DFT results

Crystal; Space group; Functional; Remark; Highest-frequency Γ mode without LO–TO splitting [cm⁻¹]
Sr2Sb2O5; C2/m; HISS; without LO-TO splitting; 755
Ca2PtSe (calcium platinum selenide); R-3m; DFT (PBEsol); without LO-TO splitting; 252